Simulation summary

Crystal & Space group & Case & Theory & Result \\
\hline
BaPd5 & P6/mmm & r2SCAN structure & HSE06 & ρ₀λ product along a (constant mean free path approximation) 16.3 ×10⁻¹⁶ Ω m²; ρ₀λ product along c (constant mean free path approximation) 8.63 ×10⁻¹⁶ Ω m²; ρ·λ (constant-MFP model, with ρ taken as 3/Tr σ) 12.6 ×10⁻¹⁶ Ω m² \\
LuIrGe & Pnma, No. 62 & r2SCAN structure, axes b < a < c & r²SCAN + spin-orbit coupling & ρ₀λ product along a (constant mean free path approximation) 49.1 ×10⁻¹⁶ Ω m²; ρλ along the b axis at constant λ 31.1 ×10⁻¹⁶ Ω m²; ρ₀λ product along c (constant mean free path approximation) 35.6 ×10⁻¹⁶ Ω m²; ρ·λ (constant-MFP model, with ρ taken as 3/Tr σ) 37.2 ×10⁻¹⁶ Ω m² \\